| compound | space group | method | bandwidth of hyperbolic dispersion [eV] | absorptive part ε2 of the interband dielectric function averaged from 800 to 2500 nm |
|---|---|---|---|---|
| Sc2NiPt3Ga2 | P3m1 | r²SCAN | 0.00 | 34 |
| Nb6RhTi | Cmmm | r²SCAN | 0.00 | 68 |
| Au3LaNi2 | P6/mmm | r²SCAN | 0.00 | 62 |
| AgAu4Pd3 | C2/m | r²SCAN | 0.00 | 28 |